Calculated properties

1. monoclinic zirconium(IV) oxide (P2_1/c), substitutional antimony on the zirconium site, spin-polarized, total moment 1 μB at charge state 0 and 0 μB at charge state -1: DD-r2SCAN (remark: one charge is never the lowest (negative U)) trap level E_t − E_v (-/0) 3.23 eV, trap depth E_c − E_t (-/0) 2.78 eV
2. reconstruction of clean monoclinic HfO2(001) in which 2 Cl were then put in place of O at 2.8 per nm², recoil ejection of Hf from the surface, Hf kicked along the outward surface normal, bonded by 4 Hf-O and 2 Hf-Cl bonds, 3.39 Å beneath the topmost atom, 1.06 nm² supercell, T = 0 K: r2SCAN molecular dynamics (remark: not checked against measurements; may be off, as the trajectory didn't conserve energy well) estimated final outward KE of escaped HfCl2O following a recoil of 15.22 eV 0.13 eV
3. gaseous Hdmap, name: 1-dimethylamino-2-propanol: G0W0@ωB97X-D3(BJ)//ωB97X-D3(BJ) binding energy of occupied level 13 counted down from the HOMO, degenerate levels counted once 17.2 eV, binding energy of occupied level 14 counted down from the HOMO, degenerate levels counted once 19.3 eV
4. insertion channel of the gas-phase SiCl2 + MoBr4 reaction leading to Mo(SiBrCl2)Br3: ωB97M-V on a saddle from the learned potential OrbMol-v2 (remark: not checked against measurements; DFT didn't confirm this saddle) triplet-path energy of transition state 2 of 2 relative to the isolated reactants (electronic, no ZPE) -86.4 kJ/mol
5. A-type lanthanum sesquioxide, substitutional strontium on the lanthanum site complexed with substitutional silicon on the lanthanum site, charge 0, atom: Si with 4 O at 1.65 to 1.67 Å, part of the defect: HSE06 ΔSCF on r2SCAN geometries (remark: such values missed their lab check; the frozen core may make Si's shifts 10 to 20% too large) Si 2p core-level binding energy shift relative to substitutional Si on the La site in charge state +1 -0.16 eV
6. indium monophosphide (P6_3mc), wurtzite, uniaxial tension along [0001], all other stress components relaxed: HSE06 on r2SCAN geometries (remark: the same calculation in r2SCAN missed its lab check) ideal strength in tension, estimated at the strain where the r2SCAN stress peaks 12.6 GPa
7. solid Ga(C9H15O2)3 (C9H15O2 has SMILES CCCCC(C(C)=O)=C(C)[O-]), hypothetical P-1 molecular crystal with 2 formula units in the primitive cell, packing taken from the Co analog: r2SCAN-D4//rev-vdW-DF2 (remark: the same calculation in rev-vdW-DF2 missed its lab check on differences between like compounds) static sublimation energy without vibrational contributions 179.1 kJ/mol, estimated sublimation enthalpy ΔH_sub at 298 K (static ΔE_sub − 2RT) 174.1 kJ/mol, dispersion component (D4) of the static energy of sublimation 112.8 kJ/mol
8. SiO2(101) (α-cristobalite, 4.9 single silanols/nm²), band of the antisymmetric C-H stretch of CH3 bonded to Si (6 modes per cell) at the reacting site before the step O-SiMe3* + Sn(NMe2)4 → O-Sn(NMe2)3* + SiMe3(NMe2) (earlier: SiMe3(NMe2) binds at O-H and loses NMe2 as HNMe2), in-plane cell area of 1.6 nm²: r2SCAN+rVV10 avg. bond length (stretching bonds) 1.095 Å, Cartesian interatomic force constant along the bond 30.0 eV/Å²
9. am-InGaZnO4, In atom (neighbours O at 2.09, 2.17, 2.25, 2.26 and 2.50 Å; nearest metal Zn at 3.22 Å; 2.15 Å from the defect) with the most spin in its sphere at an O vacancy with one H 4.1 Å away (charge 0; as H on metal; the missing O was bonded to 2 In, 1 Ga and 1 Zn; the metals nearest to the vacant site are In at 1.9 Å, In at 2.1 Å, Zn at 2.2 Å, Ga at 3.3 Å and Ga at 3.4 Å): LAK on r2SCAN geometries (remark: not checked against measurements; a learned potential made the glass; it may ionize in a larger cell; the isotropic part lacks core polarization; this form is never the stable one in HSE06) isotropic hyperfine interaction with the indium-115 nucleus 3643 MHz, smallest-magnitude principal value of the ¹¹⁵In hyperfine tensor 3558 MHz, principal hyperfine parameter A_ii of ¹¹⁵In (second largest in magnitude) 3558 MHz, largest-magnitude principal value of the ¹¹⁵In hyperfine tensor 3812 MHz
10. orthorhombic antipolar ZrO2 (space group No. 61, Pbca) containing calcium on 6.25% of its cation sites and charge-balancing oxygen vacancies on 3.12% of its O sites, Zr30Ca2O62 SQS supercell, one configuration, matched to the polar phase's (111) plane at 0% biaxial strain, own lowest-energy orientation: r2SCAN (remark: not checked against measurements; the polar phase is strongly distorted) energy difference from the polar Pca2_1 film, E − E_film(Pca2_1) -10.5 meV per formula unit
11. otherwise hydrogen-covered germanium (001)-(2×1) surface, reaction SiH2CH3* + H* → SiH2* + CH4(g) (elimination from an adsorbed fragment; the group's CH3 leaves with the other site's H) at the two atoms of one dimer (Ge-SiH2CH3 and Ge-H), A = 2.56 nm² per surface cell: RPBE//r2SCAN+rVV10 (remark: not checked against measurements) reaction energy to the separated products at the best site found 0.65 eV
12. Ta5N6 (P6_3/mcm), substitutional gallium on the tantalum site, lowest-energy inequivalent site: r2SCAN partial charge on gallium from Bader analysis 1.80 e, local magnetic moment on Ga 0 μB, trace of the relaxation volume tensor -1.9 Å³, minimum Ga-N distance 2.09 Å
13. a free-standing (101) film of 6 cation layers cut from anatase (I41/amd) TiO2, 2×1 cell, bare, doped with 1 Si for Ti per 39 Å² cell, dopants in the outermost cation layer: LDA on r2SCAN+rVV10 geometries (remark: the same calculation in r2SCAN+rVV10 missed its lab check) segregation energy, E(Si at this site) − E(Si at slab center) 0.156 eV per Si
14. hydroxylated α-Al2O3(0001) (15.3 bridging OH/nm²), surface O atom (bonded to 2 Al, and to Al of the adsorbate; level with the adsorbate-free surface's top heavy atom) beside the adsorbed product of the step O-AlMeCl* + O3 → O-AlCl(CH2-OOOH)* (earlier: AlMe2Cl monomer binds at O-H and loses Me as CH4), adsorbed at an areal density of 0.73/nm²: r2SCAN ΔSCF on r2SCAN+rVV10 geometries (remark: its lab check passed, but had no case like this; the product may have lower forms) BE(O 1s) relative to E_vac of the surface prior to adsorption (single-line experimental calibration) 534.00 eV, E_B(O 1s) − E_B(substrate O 1s) -0.24 eV, O 1s initial-state shift vs. the substrate line -0.61 eV, final-state component of the O 1s CLS (referenced to the substrate line) 0.37 eV
15. MgO (Fm-3m), B on Mg's site next to Ti on Mg's site, charge +3, Cs symmetry: r2SCAN ⟨d(B–O)⟩ over 3 O neighbors of the defect B 1.406 Å, net spin magnetic moment 0 μB
16. orthorhombic Hf0.5Zr0.5O2 capacitor with TiN(111) electrodes, Ti atom (bonded to 3 N at 2.07 to 2.13 Å, 1 O at 2.16 Å and 1 Hf at 3.43 Å; 2.0 Å from the defect's centre; in the electrode's outer plane that the polarization points away from) at an O vacancy (1.4 Å outside the electrode's outer plane that the polarization points away from) in a stack: r2SCAN (remark: one small model of the interface; the stack's own moments are left out) ground-state atoms-in-molecules (AIM) charge on Ti 1.22 e